{"compound": "CaZnGa", "space_group": "Imm2", "method": "linear response in r²SCAN", "EPC constant λ": 0.344}
{"compound": "spinel MgSc₂Te₄", "method": "an optimally tuned hybrid (PBE-based)", "tuned SR EXX fraction [%]": 36.6, "spread Ω of the Wannier function used in the optimal tuning [Å²]": 3.17}